Calculated properties

crystal & space group & case & method & remark & result \\
\hline
HfFe6Ir & P4/mmm & - & WC & doubtful & E_MAE (easy axis > 0) -0.038 meV per atom; volumetric magnetocrystalline anisotropy K_mc (positive for easy axis, negative for easy plane) -0.486 MJ/m³ \\
TeSe2 & P41212 & - & EV93 & - & theoretical bandgap 0.67 eV \\
Ge3Si & P21/m & +2% equibiaxial strain in (001) & GFN1-xTB (tight binding) & - & volume per atom 24.3 Å³ per atom \\
C8H8BrNO2 & P21 & - & DD-RSH-CAM & - & theoretical bandgap 5.11 eV \\
SnReS4 & C2/m & keeping the SnReSe4 lattice & r2SCAN meta-GGA & - & net magnetization 0.47 μB/atom \\
Pd5RhCo10 & C222 & - & r2SCAN meta-GGA & doubtful & net magnetization 1.37 μB/atom \\
MnAu4Zn3 & I4/mmm & - & MACE-MPA-0 (machine-learned potential) & - & volume per atom 16.3 Å³ per atom \\
RbNbCl6 & C2/m & - & vdW-DF-C09 & doubtful & conduction-band effective mass 1.45 m_e \\
NbAu4 & I4/m & - & DFT (PBEsol) & - & bulk modulus B 190 GPa \\
Zr6MnSn2 & P-62m & at 8 GPa & SOGGA11 & - & DOS within ~0.2 eV of E_F 1.067 states/eV per atom \\
TaV2MoO6 & R3 & - & PBEsol+U & doubtful: the cells may differ in a second way, such as a distortion that only some of them made, so their differences needn't come from the stated change & net magnetization 0.50 μB/atom \\
Zr4VC3N2 & R-3m & - & PET-OMAD-S (machine-learned potential) & - & lowest zone-centre optic mode frequency (negative when imaginary) 112.5 cm-1 \\